Bi2Cu4CoAu5 in Cm / GGA-PBEsol (remark: not the ground state) / mean distance from the Au site to its first shell of neighbours 2.824 Å